Calculated properties

InSbSe (space group Pm), 2D form, 4L / r2SCAN+rVV10 (remark: doubtful) / conduction band minimum below the vacuum level: 3.62 eV